{"formula": "CaFCl", "sg": "P63/mmc", "case": "+1.5% uniaxial strain along [1-100]", "xc": "HSE06@PBE", "calculated smallest direct gap [eV]": 7.163}